Simulation summary

Cu7Rh3 (space group #12), (110) facet, 14.1 Å slab | HISS | mean density of states in a window of roughly ±0.2 eV centred on E_F: 0.344 states/eV per atom
Zn2SrGe2 (space group #129), (100) facet, 6.5 Å slab | rev-vdW-DF2 (remark: doubtful) | mean density of states in a window of roughly ±0.2 eV centred on E_F: 0.433 states/eV per atom
RuPu (space group #221), (110) facet, 11.7 Å slab | DFT-LDA (remark: doubtful) | mean density of states in a window of roughly ±0.2 eV centred on E_F: 2.868 states/eV per atom | spin polarization around the Fermi energy: 75.71 % | largest on-site spin moment: 4.760 μ_B
Pd2SrSi2, (100) thin film, ~8 Å thick, outermost Pd replaced by Cu | vdW-DF-cx | mean density of states in a window of roughly ±0.2 eV centred on E_F: 0.591 states/eV per atom
Cu3Ag2Pt (space group #47), (110) facet, 8.8 Å slab | r²SCAN+SOC | mean density of states in a window of roughly ±0.2 eV centred on E_F: 0.358 states/eV per atom
Zn2Ni3Zr (space group #164), (10-10) facet, 3.6 Å slab | r2SCAN meta-GGA | mean density of states in a window of roughly ±0.2 eV centred on E_F: 0.404 states/eV per atom
Ti5O2 (space group C2/c), (001) surface, 13.4 Å film | SOGGA | mean density of states in a window of roughly ±0.2 eV centred on E_F: 0.776 states/eV per atom
Pd2Sn3 (space group P63/mmc), (0001) surface, 19.5 Å film | HISS | mean density of states in a window of roughly ±0.2 eV centred on E_F: 0.354 states/eV per atom
Ni3Pt2B2 (space group #12) | OFR2 | mean density of states in a window of roughly ±0.2 eV centred on E_F: 0.482 states/eV per atom
MgYRh4Sb2 (space group R-3m), (11-20) surface, 6.7 Å film | HSE06 hybrid DFT (remark: doubtful: the cells may differ in a second way, such as a distortion that only some of them made, so their differences needn't come from the stated change) | mean density of states in a window of roughly ±0.2 eV centred on E_F: 0.389 states/eV per atom
In4CuAu (space group #123), (101) facet, 14.8 Å slab | r²SCAN+D4 | mean density of states in a window of roughly ±0.2 eV centred on E_F: 0.379 states/eV per atom
AlIn2 (space group #15), (001) facet, 8.9 Å slab | MGGAC (remark: doubtful) | mean density of states in a window of roughly ±0.2 eV centred on E_F: 0.383 states/eV per atom
Ga2Ir3Fe (space group #123), (101) facet, 5.7 Å slab | optB88-vdW | mean density of states in a window of roughly ±0.2 eV centred on E_F: 0.569 states/eV per atom | spin polarization around the Fermi energy: -18.86 % | largest on-site spin moment: 3.004 μ_B
Ti3Mo3Al2 (space group R32), (10-10) surface, 8.1 Å film | HSE06 hybrid DFT | mean density of states in a window of roughly ±0.2 eV centred on E_F: 0.590 states/eV per atom
TiNbMnRu (space group P4mm), (110) surface, 6.4 Å film | r2SCAN meta-GGA (remark: doubtful) | mean density of states in a window of roughly ±0.2 eV centred on E_F: 0.734 states/eV per atom | spin polarization around the Fermi energy: -27.39 % | largest on-site spin moment: 3.387 μ_B
NbZr4N4 (space group #87), (100) facet, 7.1 Å slab | HSE06 hybrid DFT | mean density of states in a window of roughly ±0.2 eV centred on E_F: 0.280 states/eV per atom
Ti4SiBi2, (101) thin film, ca. 9 Å thick, in the ordered crystal's own setting | DFT (PBEsol) | mean density of states in a window of roughly ±0.2 eV centred on E_F: 1.250 states/eV per atom
Ga2Zn5La (space group #71), (100) facet, 10.1 Å slab | r²SCAN+D3(BJ)-ATM (remark: doubtful) | mean density of states in a window of roughly ±0.2 eV centred on E_F: 0.397 states/eV per atom
Sc6Ru5Ge (space group Immm), (001) surface, 13.5 Å film | r²SCAN+D3(BJ)-ATM+SOC (remark: doubtful) | mean density of states in a window of roughly ±0.2 eV centred on E_F: 0.636 states/eV per atom
CuPtW (space group #129), (100) facet, 6.9 Å slab | BEEF-vdW | mean density of states in a window of roughly ±0.2 eV centred on E_F: 0.654 states/eV per atom
GaCo2Ir (space group #216), (110) facet, 4.1 Å slab | PBEsol+SOC | mean density of states in a window of roughly ±0.2 eV centred on E_F: 1.383 states/eV per atom | largest on-site spin moment: 1.871 μ_B | maximum absolute local orbital moment: 0.116 μ_B
AlZn4Pd5 (space group #123), (110) facet, 6.6 Å slab | HSE12s | mean density of states in a window of roughly ±0.2 eV centred on E_F: 0.317 states/eV per atom
Al3ZnTi2 (space group #65) | HSE06 hybrid DFT | mean density of states in a window of roughly ±0.2 eV centred on E_F: 0.329 states/eV per atom
NbTiZrN3 (space group #15), (010) facet, 9.3 Å slab | r2SCAN meta-GGA | mean density of states in a window of roughly ±0.2 eV centred on E_F: 0.444 states/eV per atom
AuPd3Mg4 (space group #166), (11-20) facet, 11.2 Å slab | HSE06 hybrid DFT | mean density of states in a window of roughly ±0.2 eV centred on E_F: 0.307 states/eV per atom
FePd2Zn, (110) film, about 8 Å thick | TM | mean density of states in a window of roughly ±0.2 eV centred on E_F: 0.577 states/eV per atom | spin polarization around the Fermi energy: -56.70 % | largest on-site spin moment: 3.166 μ_B
AlNi4 (space group #74), (001) facet, 17.8 Å slab | optPBE-vdW | mean density of states in a window of roughly ±0.2 eV centred on E_F: 1.118 states/eV per atom | spin polarization around the Fermi energy: -27.06 % | largest on-site spin moment: 0.277 μ_B
ordered Ba0.8Sr0.2Zn (space group #123), (110) facet, 5.6 Å slab | HSE06 hybrid DFT | mean density of states in a window of roughly ±0.2 eV centred on E_F: 0.827 states/eV per atom
LaPb (space group I41/amd) | TM | mean density of states in a window of roughly ±0.2 eV centred on E_F: 0.715 states/eV per atom | mean Fermi speed: 4.738 10⁵ m/s
GaPt2YGe (space group #129), (100) facet, 6.2 Å slab | r²SCAN+SOC | mean density of states in a window of roughly ±0.2 eV centred on E_F: 0.539 states/eV per atom
AlPt2Mn (space group #123) | DFT (PBEsol) (remark: not the ground state) | mean density of states in a window of roughly ±0.2 eV centred on E_F: 0.374 states/eV per atom | mean Fermi speed: 5.264 10⁵ m/s | spin polarization around the Fermi energy: -20.39 % | Hill shear modulus: 82.27 GPa | VRH Young's modulus: 216.4 GPa | elastic stiffness constant C11: 316.1 GPa
Co3PtNi2 (space group P3m1), (11-20) surface, 7.7 Å film | r2SCAN meta-GGA | mean density of states in a window of roughly ±0.2 eV centred on E_F: 0.875 states/eV per atom | spin polarization around the Fermi energy: -65.08 % | largest on-site spin moment: 2.147 μ_B